{"compound": "tetragonal SrC2", "space_group": "I4/mmm", "method": "optB88-vdW", "calculated band gap [eV]": 1.6}
{"compound": "ordered GaAs0.25P0.75", "space_group": "P-43m, no. 215", "system": "uniaxial strain ε = -2.4% along [110]", "method": "DFT (PBE)", "calculated band gap [eV]": 1.1, "experimental value": "GaAs0.25P0.75 (alloy, F-43m): band gap = 2.12 eV (300 K, indirect, single-crystal epitaxial film, optical measurement)"}